Formula, Space group, System, Theory, Work function Φ [eV]
trigonal Sr₆Pd₂Au, P3̄1m, "(101̄0) surface, Sr₂Pd-terminated, with Sr₂Pd beneath", r²SCAN, 2.7
monoclinic V₃(P₂S₆)₂, C2, "(101) surface, terminated by 2 P, with 2 S beneath", r2SCAN+rVV10, 6.0
monoclinic SrP₃, C2/m, "(203̄) surface, SrP₅-terminated, with SrP beneath", r²SCAN, 3.8
C15 HfFe2, Fd-3m, "(100) surface, ending in Hf over 2 Fe", r²SCAN, 3.5